| formula | space group | theory | volume [Å^3/atom] |
|---|---|---|---|
| IrGaGe2 | Cmcm | SevenNet-0 (machine-learned potential) | 17.1 |